DFT results

amorphous In-Ga oxide (In:Ga = 1:5), Ga atom (bonded to 5 O at 1.87 to 2.08 Å), defect-free, quenched sample 8 | r²SCAN with semicore states (remark: such values missed their lab check; a learned potential made the glass) | ⁷¹Ga QCC (C_Q): -8.5 MHz
a-Ga-Zn-O (cation ratio Ga:Zn = 5:1), Ga atom (bonded to 4 O; 3.05 Å from the defect) at interstitial H (charge -1; as a hydroxyl; nearest metals Zn at 2.3 Å, Ga at 2.3 Å, Ga at 2.4 Å, Ga at 2.7 Å and Ga at 3.0 Å) | r²SCAN (remark: such values missed their lab check; a learned potential made the glass; metals trap two of the electrons; includes a lasting rearrangement of the glass) | ⁷¹Ga QCC (C_Q): -17.9 MHz | η (EFG): 0.84
amorphous-phase Ga2O3, Ga atom (bonded to 5 O at 1.89 to 2.06 Å), defect-free, melt-quenched sample 7 | r²SCAN with semicore states (remark: such values missed their lab check; a learned potential made the glass) | ⁷¹Ga QCC (C_Q): 17.7 MHz